Computed values

crystal & case & functional & remark & segregation energy from its most stable form, off the lattice sites beside an empty Si site, in bulk NiSi2 (negative if bound) (most stable site) [eV] \\
\hline
C substituting for Si at the Σ3 (111)[1-10] symmetric tilt grain boundary in fluorite NiSi2 & one solute atom per 0.88 nm² & DFT-PBEsol & not checked against measurements & -0.35 \\